First-principles data

DFT (PBE) predicts that MgZnSiO4 (space group Imma) has a lattice constant a of 5.758 Å, a lattice constant b of 5.847 Å and a lattice constant c of 8.195 Å.
DFT (PBEsol) gives a MgSn2Br6(10-10) slab (space group P-31m) (6.2 Å slab) an electron affinity of 3.7 eV.